Computed values

bare amorphous Al₂O₃ surface, reaction Hf(NEtMe)4 → Hf(NEtMe)3* + NEtMe* (Hf(NEtMe)4 = tetrakis(ethylmethylamido)hafnium), A = 1.11 nm² per cell; HSE06-D3(BJ)//r2SCAN+rVV10 (remark: r2SCAN+rVV10 missed its lab check on barriers; an unconfirmed saddle; crowded by its periodic images; includes a rearrangement of the surface; one patch of a glass that a learned potential made); ΔE‡ (from the adsorbed state): 1.21 eV
Nb(110) with 0.8×10¹⁴ F/cm² on its terrace, etch step *NbF + *F → NbF2(g) (the Nb is an adatom, and takes F from the terrace), surface area of 1.23 nm² per cell; r2SCAN+rVV10 (remark: not checked against measurements; a higher saddle may lie on the way); ΔE‡: 0.41 eV; transition-state energy relative to the adsorbed products: 0.74 eV